crystal  symmetry  system  functional  workfunction [eV]
HfTiC2  P4/mmm  (110) surface, 8.9 Å film  PBE  4.05